Computed values

- LaInTe (P4/nmm): PET-OMat-S (machine-learned potential) elastic constant C44 17.75 GPa, Poisson's ratio (Hill average) 0.299, longitudinal speed of sound in a polycrystal 3.163 km/s, transverse speed of sound in a polycrystal 1.693 km/s, elastic Debye temperature 178.4 K
- Ag2 Ge1 S2 Te1 (Imm2): HSE06 calculated band gap 0.97 eV
- HfZrTiMnAl3 (P3m1): LDA+SOC magnetic moment 0.21 μB/atom
- Cd1 Pb4 S2 Se3 (Imm2): AM05 (remark: doubtful: it includes the strain energy of another functional's geometry) formation energy -0.35 eV/atom